{"compound": "HfTiCl8", "space_group": "P2", "method": "PET-MAD-S 1.6+D3(BJ) (machine-learned potential)", "shear modulus (Hill average) [GPa]": 8.18, "Young's modulus (Hill average) [GPa]": 20.35}